Si(111):H (1 H per top Si) + 2.6 HCl/nm², recoil ejection of SiCl3 from the surface, center-of-mass impulse on SiCl3 along the outward normal, with its Si atom 0.82 Å below the highest atom and 1 Si-Si bond to the substrate, cell area 1.15 nm², T = 0 K by RPBE on r2SCAN geometries (remark: the same calculation in r2SCAN missed its lab check on differences between elements' cohesive energies) → unrelaxed binding energy of SiCl3 (cost of removal as a neutral unit, all atoms fixed) 2.23 eV
reaction SiH* → H* + Si* on Si-terminated hexagonal MoSi2(10-11) by r2SCAN+rVV10//rev-vdW-DF2 (remark: the same calculation in rev-vdW-DF2 missed its lab check) → forward barrier Ea,fwd, referenced to the adsorbed reactant 0.70 eV
OH-terminated amorphous InGaZnO4 (6.9 OH/nm²), reaction O-SnMe(NMe2)2* + H2O → O-SnMe(NMe2)(OH)* + HNMe2 (co-reactant's ligand exchange; following O-H* + SnMe(NMe2)3 → O-SnMe(NMe2)2* + HNMe2; the grafted Sn is bonded to two O of the surface), periodic surface cell, 1.16 nm² by RPBE//r2SCAN+rVV10 (remark: not checked against measurements; one patch of a glass that a learned potential made) → adsorption energy of the reactant before it reacts (negative values mean binding) -0.39 eV, reaction energy ΔE, separated reactants → separated products -0.64 eV, energy of reaction from isolated reactants to isolated products, at the best site identified -0.22 eV, product-complex energy relative to the separated reactants (products adsorbed, not yet desorbed) -0.51 eV, desorption energy of the gaseous product -0.12 eV
gaseous GaMe2(CH2Ph)⁺, doublet, cation of: (benzyl)dimethylgallium by ωB97X-D3(BJ) → smallest gallium–carbon internuclear separation (central atom to ligand) 1.932 Å, maximum centre-to-ligand Ga–C distance 2.257 Å, minimum bond angle θ(C–Ga–C) 107 °, largest ∠C–Ga–C 145 °
amorphous HfO2 with 6.7 OH per nm², HfI4 adsorbed on a full inhibitor layer of (dimethylamino)trimethylsilane (bound by SiMe3(NMe2) + H* → SiC3H9* + C2H7N; 2.5 per nm²), less one molecule per cell,, 1.19 nm² cell by rev-vdW-DF2//r2SCAN+rVV10 (remark: not checked against measurements; includes a rearrangement of the surface; it binds more strongly between the inhibitors; one patch of a glass that a learned potential made) → molecular adsorption energy, E(surface + molecule) − E(surface) − E(molecule) -0.95 eV
an O vacancy in a stack of amorphous Al2O3 between TaN(001) electrodes, 1.9 Å from the electrode's outer plane at interface 1, at a site bonded to 2 Al + 1 Ta, 8.0×10¹³ per cm² by r²SCAN (remark: one site in one model) → separation of the closest Al–Ta pair of neighbours across the vacancy 2.89 Å
gaseous SeBr4, name: selenium tetrabromide by ωB97M-V//ωB97X-D3(BJ) → Br 4p character of the excess-electron orbital in the relaxed anion 60 %, Se 4p character of the excess-electron orbital in the relaxed anion 33 %, Se 4s character of the excess-electron orbital in the relaxed anion 5 %, root-mean-square (RMS) radius of the orbital occupied by the extra electron in the geometry-optimized anion 2.4 Å
surface reaction TiHF_ads → TiH_ads + F_ads on TiN(100), N/Ti termination by rev-vdW-DF2 (remark: this method missed its lab check) → forward barrier Ea,fwd, referenced to the adsorbed reactant 1.66 eV
step in which adsorbed CH2C(O)CHC(CH2)O and adsorbed O react to give adsorbed CH2C(O)CHC(CH)O and adsorbed OH on Ru(10-11) by harmonic transition-state theory on r2SCAN+rVV10//rev-vdW-DF2 (remark: the same calculation in rev-vdW-DF2 missed its lab check on barriers) → log10 of the forward rate constant in s⁻¹ at 200 °C, per site at unit coverages -5.4, log10 of the forward rate constant in s⁻¹ at 300 °C, per site at unit coverages -2.1, log10 of the forward rate constant in s⁻¹ at 400 °C, per site at unit coverages 0.1, log10 of the site-normalized backward rate constant in s⁻¹ at unit coverages, 300 °C 2.9
a 3-atom Mo cluster on bare β-Mo2N(001), lowest form found, unreacted with the surface by RPBE (remark: the same calculation in r2SCAN+rVV10 missed its lab check; rests on an intact structure that is metastable against reacting with the surface) → per-atom dissociation energy of the supported cluster into isolated adatoms 0.68 eV, detachment energy of one atom to an isolated adatom 1.14 eV, energy per atom above the bulk-metal reference 1.69 eV, Eb/n relative to isolated gas-phase atoms (positive = bound) 3.96 eV
amorphous Ga-Zn oxide (Ga:Zn = 2:1), O atom (bonded to 2 Ga and 1 Zn; 3.46 Å from the defect) at an O vacancy (charge 0; the missing O was bonded to 3 Ga; nearest metals Ga at 1.4 Å, Ga at 1.6 Å, Ga at 2.3 Å, Zn at 3.2 Å and Ga at 3.3 Å) by r²SCAN (remark: not checked against measurements; a learned potential made the glass; with the core hole its sign may differ) → initial-state ΔBE(O 1s) vs. the O mean in the defect-free film -0.11 eV, initial-state O 1s core-level shift (CLS) from the same atom's binding energy in the pristine structure -0.03 eV
pseudomorphic tantalum on vanadium (100), film thickness of 2 monolayers by r2SCAN+rVV10 (remark: the slab's magnetism may be an artefact) → E_vac − EF 4.79 eV, nearest-neighbour distance between first-layer atoms and substrate V atoms 2.70 Å, QTAIM (Bader) charge per atom of the first layer 0.01 e, absolute Hirshfeld spin moment per atom of the top layer 0.00 μ_B, top-layer d-band centroid relative to the Fermi energy 0.79 eV